DFT results

| compound | space group | theory | result |
|---|---|---|---|
| TlPb2InBr6 | R3 | r²SCAN shifted to the HSE06 gap+SOC | refractive index perpendicular to the c axis at 589 nm 2.45; refractive index n_c at 589 nm 2.34 |
| BaTaNbS6 | P3 | r²SCAN+SOC | valence-band spin splitting 0.00 meV; valence-band linear Rashba/Dresselhaus spin-splitting coefficient 0.06 eV Å; energy separation of the spin-split conduction bands 12 meV; spin-splitting parameter α of the conduction band 0.13 eV Å |